{"compound": "Na3AsS3", "space_group": "P213", "method": "DFT-r2SCAN", "effective mass of electrons [m₀]": 4.20}
{"compound": "Pd(IO3)2", "space_group": "Pbca", "method": "r2SCAN+rVV10 shifted to the HSE06 gap", "static index of refraction (electronic only)": 2.20, "electronic part of the relative permittivity (εel)": 4.85, "RI at 589 nm": 2.29, "birefringence in the long-wavelength limit": 0.113, "Δn at 589 nm": 0.129, "Abbe coefficient": 16}
{"compound": "Ca3CuAu6Ge4", "space_group": "Imm2", "method": "DFT-r2SCAN", "average atomic basin volume of calcium from Bader analysis [Å^3]": 13.3, "average atomic basin volume of copper from Bader analysis [Å^3]": 13.0, "average atomic basin volume of gold from Bader analysis [Å^3]": 23.6, "average atomic basin volume of germanium from Bader analysis [Å^3]": 19.6}
{"compound": "Sc3BiSb2", "space_group": "Immm", "method": "r2SCAN+rVV10", "interband part of Im ε(ω) at a photon energy of 0.5 eV": 5.3, "interband part of Im ε(ω) at a photon energy of 0.75 eV": 5.1, "interband part of Im ε(ω) at a photon energy of 1 eV": 14, "interband part of Im ε(ω) at a photon energy of 1.25 eV": 17, "interband part of Im ε(ω) at a photon energy of 1.5 eV": 18, "interband part of Im ε(ω) at a photon energy of 2 eV": 16}